Computed values

compound  symmetry  case  method  near-Fermi-level density of states (DOS, window half-width ≈ 0.4 eV) [states/eV per atom]
ordered Hf0.75Ti0.25SeTe  P3m1  neutral Ti-on-Te antisite (Ti(Te)) (site 2 of 4), cell size N_atoms = 36  optB88-vdW  0.470